First-principles data

Compound	Space group	System	Theory	Remark	Result
titanium tantalum carbide (Ti3TaC4)	No. 221	-	r2SCAN	-	energy below which phonons contribute half of the electrical resistivity at 77 K 19 meV
MgZnS2	P3m1	at 600 K	r2SCAN	-	lattice thermal conductivity along the a axis 8.1 W/(m K); phonon thermal conductivity along b 8.1 W/(m K); κph ∥ c 6.7 W/(m K)
barium magnesium sulfide (BaMg2S3)	No. 71	-	r2SCAN	-	highest polar LO phonon frequency 418 cm⁻¹
perovskite CaTcO3	-	at 600 K	r2SCAN	-	median free path ℓ of the phonons that carry heat 13 nm; κ-weighted median phonon speed 3.7 km s⁻¹; median phonon lifetime (heat-carrying modes) 3.3 ps
copper indium telluride (CuInTe2)	No. 122	-	r²SCAN+rVV10	-	mean CLTE (1000 K) 9.2 ×10⁻⁶ K⁻¹; mean CLTE (1300 K) 9.2 ×10⁻⁶ K⁻¹
3R-MoS2	R3m	-	HSE06 with spin–orbit coupling	-	Sa (undoped, 900 K) -151 μV K⁻¹; Seebeck tensor component Scc at 900 K without doping 331 μV K⁻¹
FeAlF6	R-3	-	r²SCAN+U	-	mean Fe on-site force constant 343 N/m; mean Al on-site force constant 372 N/m; mean F on-site force constant 156 N/m
MgHg3S4	P-43m	holes	HSE06 with spin–orbit coupling	-	thermopower at 900 K for a doping level of 1e+18 cm⁻³ 751 μV K⁻¹; thermopower at 900 K for a doping level of 1e+19 cm⁻³ 554 μV K⁻¹; thermopower at 900 K for a doping level of 1e+20 cm⁻³ 356 μV K⁻¹; thermopower at 900 K for a doping level of 1e+21 cm⁻³ 169 μV K⁻¹
Ca3Gd4O9	R3	-	r2SCAN	-	lattice vibrational free energy at 50 K 50 meV/atom; lattice vibrational free energy at 100 K 48 meV/atom; lattice vibrational free energy at 200 K 35 meV/atom; lattice vibrational free energy at 298 K 13 meV/atom; lattice vibrational free energy at 600 K -94 meV/atom; lattice vibrational free energy at 1000 K -292 meV/atom
BaSb2B4O12	No. 15	at 300 K	r2SCAN	-	cutoff frequency for 50% of the phonon heat transport in 100 nm grains 71 cm⁻¹; cutoff frequency for 90% of the phonon heat transport in 100 nm grains 258 cm⁻¹
BaBiO2I	No. 63	-	r2SCAN	-	highest phonon frequency ω_max 551 cm⁻¹; highest LO phonon frequency at Γ 551 cm⁻¹; average phonon frequency ⟨ω⟩ 198 cm⁻¹; first-moment Debye temperature 380 K; width of the largest phonon bandgap 8 cm⁻¹; phonon zero-point energy EZP 36.8 meV/atom
mercury beryllium telluride (HgBeTe2)	No. 8	electrons as charge carriers	r²SCAN with spin–orbit coupling	The undoped crystal's own electrons and holes change the coefficient by 10 μV/K or more up to 10¹⁸ per cm³ at 900 K, and the second set's often at heavier doping and lower temperature too. Those values hang on the gap, and on giving electrons and holes the same relaxation time. r2SCAN usually makes a gap too narrow. HSE06 gives these bands a gap of 1.37 eV	thermopower at 900 K for a doping level of 1e+18 cm⁻³ -638 μV K⁻¹; thermopower at 900 K for a doping level of 1e+19 cm⁻³ -461 μV K⁻¹; thermopower at 900 K for a doping level of 1e+20 cm⁻³ -269 μV K⁻¹; thermopower at 900 K for a doping level of 1e+21 cm⁻³ -103 μV K⁻¹